| formula | symmetry | system | theory | density of states within about 0.2 eV of the Fermi energy [states/eV per atom] |
|---|---|---|---|---|
| Hf2Ir2Co2InGa | P-4m2 | - | DFT (PBEsol) | 0.591 |
| orthorhombic Au$_{3}$Ge | Pmmn | - | DFT-LDA | 0.264 |
| trigonal In$_{3}$Au$_{3}$Ni$_{3}$Pd | P3m1 | (0001) biaxial strain, ε = -0.8% | r2SCAN+rVV10 | 0.489 |
| rhombohedral Co$_{2}$Sb$_{3}$ | R-3c | same cell size and shape as Mo$_{2}$Sb$_{3}$ | HSE06 hybrid DFT | 0.470 |